MoBr3 in Fddd | r²SCAN+U+rVV10 | calculated band gap 3.21 eV
MgB2O3F2 in P21 | HSE | calculated band gap 8.95 eV